Calculated properties

Crystal; Space group; System; Method; Result
ScVAs2Br2; #6; under uniaxial strain of +1% in the [010] direction; PBE+D3(BJ); distance from Sc to its farthest first-shell neighbor 2.703 Å
ordered Sc0.5In0.5N; #12; -0.75% equibiaxial strain in (001); PBEsol; "distance from Sc to its farthest first-shell neighbor 2.290 Å; strain along the (001) plane normal 0.605 %"
ScTaO4 (scandium tantalate); #14; -1.2% equibiaxial strain in (001); PBE; "distance from Sc to its farthest first-shell neighbor 2.211 Å; strain along the (001) plane normal 1.131 %"
ordered In0.25Sc0.75N; #25; -; r2SCAN; distance from Sc to its farthest first-shell neighbor 2.277 Å